Calculations on HfZr2Co9 (R-3m) (+1% biaxial strain in the (0001) plane) with MACE-MPA-0 (machine-learned potential) yield a mean atomic volume of 13.5 Å3/atom.
Calculations on PbTaNbO6 (P1, No. 1) with r2SCAN yield a mean atomic volume of 14.9 Å3/atom.